Computed values

According to r2SCAN meta-GGA, Ru5Ge [Cmmm] (+4.5% shear deformation between [001] and [100]) has an average DOS within approximately ±0.2 eV of the Fermi level of 1.055 states/eV per atom, an E_strain of 17.22 meV atom⁻¹ and a shearing stress of 8.780 GPa. At the optPBE-vdW level, Ag3Al5 [Cm] ((001)-plane biaxial strain: -2%) shows an average DOS within approximately ±0.2 eV of the Fermi level of 0.259 states/eV per atom. According to r2SCAN meta-GGA, VRu8 [I4/mmm] has an average DOS within approximately ±0.2 eV of the Fermi level of 1.134 states/eV per atom. According to vdW-DF-cx, ordered Sn2.5Si0.5C2 [R3m] has an average DOS within approximately ±0.2 eV of the Fermi level of 0.356 states/eV per atom. At the optB88-vdW level, NiCo3Al4 [P4/mmm] shows an average DOS within approximately ±0.2 eV of the Fermi level of 0.596 states/eV per atom. At the r²SCAN+rVV10+SOC level, Au7Ni2 [P-31m] shows an average DOS within approximately ±0.2 eV of the Fermi level of 0.599 states/eV per atom. According to r2SCAN meta-GGA, BaSrRhGe [R3m] (-3% biaxial strain parallel to (0001), zero out-of-plane strain) has an average DOS within approximately ±0.2 eV of the Fermi level of 0.970 states/eV per atom, an E_strain of 19.48 meV atom⁻¹ and an average in-plane normal stress (+ tensile, − compressive) of -3.117 GPa. At the TM level, Mn2FeAl [Fm-3m] (remark: not the ground state) shows an average DOS within approximately ±0.2 eV of the Fermi level of 0.762 states/eV per atom, an average v_F of 1.590 10⁵ m/s, a spin polarization near the Fermi level of 59.49 % and a maximum site-projected spin moment of 2.722 μB. At the r2SCAN meta-GGA level, Ti5W4Al [P4/mmm] shows an average DOS within approximately ±0.2 eV of the Fermi level of 1.174 states/eV per atom, a G_VRH of 49.13 GPa, a Hill-averaged Young's modulus of 134.7 GPa, a C11 of 228.7 GPa, a C12 of 148.1 GPa and a C13 of 145.4 GPa. According to HSE12, SbPS [P4/nmm] has an average DOS within approximately ±0.2 eV of the Fermi level of 0.185 states/eV per atom. At the BLYP level, HfRh [P4/mmm] (cell parameters taken from TiRh) shows an average DOS within approximately ±0.2 eV of the Fermi level of 0.902 states/eV per atom and an average v_F of 4.881 10⁵ m/s. At the AM05 level, AuRh7 [Fm-3m] (+2.4% uniaxial strain along [110]) shows an average DOS within approximately ±0.2 eV of the Fermi level of 1.718 states/eV per atom. According to DFT (PBEsol), UCoAl [P-62m] ((0001)-plane biaxial strain: +2.25%) has an average DOS within approximately ±0.2 eV of the Fermi level of 1.491 states/eV per atom, a spin polarization near the Fermi level of 54.01 %, a maximum site-projected spin moment of 1.056 μB, an E_strain of 8.319 meV atom⁻¹ and an average in-plane normal stress (+ tensile, − compressive) of 3.344 GPa. According to GAM, Ca3Y [Cmmm] (at 4 GPa) has an average DOS within approximately ±0.2 eV of the Fermi level of 1.658 states/eV per atom and an average v_F of 1.753 10⁵ m/s. According to DFT-LDA, PbSiP2 [P3m1] ((0001)-plane biaxial strain: -3%) has an average DOS within approximately ±0.2 eV of the Fermi level of 0.170 states/eV per atom and an average v_F of 3.063 10⁵ m/s. At the HSE06 hybrid DFT level, SrCd2YTe4 [P2/m] shows an average DOS within approximately ±0.2 eV of the Fermi level of 0.439 states/eV per atom, a G_VRH of 14.57 GPa, a Hill-averaged Young's modulus of 38.67 GPa, a polycrystalline Poisson's ratio ν (Hill average) of 0.327, an isotropic aggregate V_P of 3.102 km/s and a polycrystalline shear wave velocity of 1.574 km/s. At the DFT-LDA level, ZrSnSSe3 [Cm] ((100)-plane biaxial strain: +1.6%) shows an average DOS within approximately ±0.2 eV of the Fermi level of 0.258 states/eV per atom. According to DFT-LDA, corundum-type V2O3 [R-3c] (+1% biaxial strain in the (11-20) plane) has an average DOS within approximately ±0.2 eV of the Fermi level of 0.626 states/eV per atom, a spin polarization near the Fermi level of -10.01 % and a maximum site-projected spin moment of 0.823 μB. Experimentally, unstrained V2O3 (R-3c) has an ordered moment of 1.2 μB (for V). At the DFT (PBEsol) level, Cu2SiSe4 [I-42m] ((110)-plane biaxial strain: +2.4%) shows an average DOS within approximately ±0.2 eV of the Fermi level of 0.720 states/eV per atom, an E_strain of 4.757 meV atom⁻¹ and an average in-plane normal stress (+ tensile, − compressive) of 1.529 GPa. At the HSE06 hybrid DFT level, hexagonal Ni3Sn (at 2 GPa) shows an average DOS within approximately ±0.2 eV of the Fermi level of 0.305 states/eV per atom. At the HSE06 hybrid DFT level, CdZn7 [Fm-3m] shows an average DOS within approximately ±0.2 eV of the Fermi level of 0.333 states/eV per atom. At the rev-vdW-DF2 level, V2Al [I4/mmm] (cell parameters taken from Nb2Al) shows an average DOS within approximately ±0.2 eV of the Fermi level of 1.289 states/eV per atom and an average v_F of 2.094 10⁵ m/s. According to r2SCAN meta-GGA, Hg2InBi5 [Cm] has an average DOS within approximately ±0.2 eV of the Fermi level of 0.405 states/eV per atom. At the DFT (PBEsol) level, MoSi2-type Ti2Pd shows an average DOS within approximately ±0.2 eV of the Fermi level of 0.621 states/eV per atom and an average v_F of 4.233 10⁵ m/s. According to MS-PBEl, CeMnCuGe2 [I-4m2] (remark: doubtful: the average over energy may be far from the value at the Fermi level itself, and can even change the other way) has an average DOS within approximately ±0.2 eV of the Fermi level of 1.260 states/eV per atom and a spin polarization near the Fermi level of 51.56 %. According to DFT-LDA, Y2Ni4AlSi3 [P-4m2] ((001)-plane biaxial strain: +1.6%) (remark: doubtful) has an average DOS within approximately ±0.2 eV of the Fermi level of 0.527 states/eV per atom. According to DFT (PBEsol), CoNi2Zn [P4/mmm] has an average DOS within approximately ±0.2 eV of the Fermi level of 0.879 states/eV per atom, an average v_F of 3.007 10⁵ m/s, a spin polarization near the Fermi level of -57.43 %, a maximum site-projected spin moment of 1.683 μB, an E_MAE (easy axis > 0) of 0.007 meV atom⁻¹ and a magnetocrystalline anisotropy constant K (K > 0 for an easy axis) of 0.099 MJ/m³. At the r2SCAN meta-GGA level, Pt5Co2Sn [I4/mmm] (on the lattice of Ni5Co2Sn) shows an average DOS within approximately ±0.2 eV of the Fermi level of 0.443 states/eV per atom, a spin polarization near the Fermi level of -31.56 %, a G_VRH of 206.4 GPa, a Hill-averaged Young's modulus of 561.6 GPa, a C11 of 887.0 GPa and a C12 of 657.5 GPa. At the HSE06 hybrid DFT level, AuGeSb [F-43m] shows an average DOS within approximately ±0.2 eV of the Fermi level of 0.188 states/eV per atom and an average v_F of 9.286 10⁵ m/s. According to r2SCAN meta-GGA, CaSr2PdO5 [Immm] (on the lattice of BaSr2PdO5) has an average DOS within approximately ±0.2 eV of the Fermi level of 0.199 states/eV per atom. According to LDA (VWN), Mo4W5 [P-3m1] (cell parameters taken from Ta4W5) has an average DOS within approximately ±0.2 eV of the Fermi level of 0.564 states/eV per atom. According to r2SCAN meta-GGA, YP [Fm-3m] has an average DOS within approximately ±0.2 eV of the Fermi level of 0.075 states/eV per atom.